Simulation summary

Compound  Space group  Method  Formation energy [eV/atom]
tetragonal BaHF  P4_2/mmc  r2SCAN meta-GGA  -2.39